First-principles data

Calculations on ordered Ge0.75Si0.25 (space group P-3m1) with TPSS yield a formation energy of 0.0 eV per atom.
Calculations on In4AlN2P3 (space group R3m) with SevenNet-l3i5 (machine-learned potential) yield a formation energy of -0.1 eV per atom.
Calculations on Ca3AsBrCl2 (space group P4/mmm) with PET-OMAD-S (machine-learned potential) yield a formation energy of -2.0 eV per atom.
With MS0, we obtain for lanthanum silver oxysulfide (LaAgOS) (space group Cmme) a formation energy of -2.2 eV per atom.
With DFT (r2SCAN), we obtain for RhNi2AgAl4 (space group P4/mmm) a formation energy of -0.6 eV per atom.
Calculations on Pb2CdSnSe4 (space group R3m) with DFT (r2SCAN) yield a formation energy of -0.6 eV per atom.
Calculations on LiLaSe2 (space group P-3m1) with DFT (LDA) (remark: doubtful: it includes the strain energy of another functional's geometry) yield a formation energy of -1.6 eV per atom.
Calculations on TaV3Pt4 (space group I4/mmm) with r²SCAN+SOC yield a formation energy of -0.6 eV per atom.
With SOGGA, we obtain for Ba4Tl3InAs4 (space group Cm) (remark: doubtful: it includes the strain energy of another functional's geometry) a formation energy of -0.7 eV per atom.
Calculations on Pt3O8 (space group R-3) with hybrid DFT (HSE06) yield a formation energy of 0.1 eV per atom.
Calculations on Mo2TiSe6 (space group C2/m) with r²SCAN+rVV10 yield a formation energy of -0.8 eV per atom.
Calculations on CaZn2SO6 (space group R-3) with GAM (remark: doubtful: it includes the strain energy of another functional's geometry) yield a formation energy of -1.2 eV per atom.
Calculations on LaY3In4S12 (space group Pm) with DFT-PBEsol yield a formation energy of -1.4 eV per atom.
With DFT (r2SCAN), we obtain for Y4Pt3Pd (space group P4/mmm) a formation energy of -1.2 eV per atom.
Calculations on Mg4NbPN6 (space group Cm) with PET-OMAD-S (machine-learned potential) yield a formation energy of -1.0 eV per atom.
With PET-OMAD-S (machine-learned potential), we obtain for AgCdI3 (space group C2/m) a formation energy of -0.5 eV per atom.
Calculations on Ba3In4O9 (space group R32) with AM05 (remark: doubtful: it includes the strain energy of another functional's geometry) yield a formation energy of -2.0 eV per atom.
With DFT-PBEsol, we obtain for AlIn2Se2S2 (space group C2/m) a formation energy of -0.6 eV per atom.
With hybrid DFT (HSE06), we obtain for CaLiLuIn (space group F-43m) a formation energy of -0.3 eV per atom.
With PET-OMat-S (machine-learned potential), we obtain for WPtNi2 (space group I-4m2) a formation energy of -0.2 eV per atom.
Calculations on AgSn4 (space group Ccce) with mBEEF yield a formation energy of 0.1 eV per atom.
Calculations on TaRu2Cu (space group I-4m2) with hybrid DFT (HSE06) yield a formation energy of -0.1 eV per atom.
Calculations on MgAl2GeN4 (space group I-4) with DFT (LDA) (remark: doubtful: it includes the strain energy of another functional's geometry) yield a formation energy of -1.2 eV per atom.
With r²SCAN+SOC, we obtain for Sc2TaC2 (space group C2/c) a formation energy of -0.8 eV per atom.